DFT results

crystal  space group  case  functional  lowest of the three local vibrational mode energies of F (host atoms fixed) [meV]  ħω_2 of F in the frozen host (ω1 ≤ ω2 ≤ ω3) [meV]  ħω_max of the three F modes (fixed host) [meV]
MoSi2  I4/mmm  interstitial F, another low site, F next to 1 Si and 2 Mo, 1.07 Å from the nearest ideal Si site  r2SCAN  45  60  60